At the DD-RSH-CAM level, calcium at the zinc position in wurtzite zinc(II) oxide (P6<sub>3</sub>mc) (remark: this charge state isn't settled) shows a distance from the Ca atom to its nearest neighbour, O (charge +2) of 2.12 Å and a displacement of the Ca atom from the lattice site (charge +2) of 0.80 Å.